Simulation summary

At the harmonic transition-state theory on r2SCAN+rVV10//rev-vdW-DF2 level, C2H5* → CH3CH* + H* on Co/Si-terminated CoSi2(110) (remark: the same calculation in rev-vdW-DF2 missed its lab check on barriers) shows a log10 of the forward rate coefficient in s⁻¹ at 200 °C of 9.6, a log10 of the forward rate coefficient in s⁻¹ at 300 °C of 10.1, a log10 of the forward rate coefficient in s⁻¹ at 400 °C of 10.5 and a log10(k_rev/s⁻¹) at 300 °C, per site at unit coverages of 7.7.

According to r2SCAN+rVV10, the band of the O-H stretch of hydrogen-bonded OH bonded to two Al and Hf (2 modes per cell) at the reacting site before the step O-H* + O-HfCl3* → (O)2HfCl2* + HCl (earlier: HfCl4 binds at O-H and loses Cl as HCl) on hydroxylated α-Al2O3(0001) slab bearing 15.3 bridging OH per square nanometer of surface (A_cell = 1.4 nm²) (remark: such values missed their lab check in r2SCAN+rVV10; rough for a hydrogen-bonded group) has a Morse estimate of the anharmonic vibrational wave number of 3158 cm-1.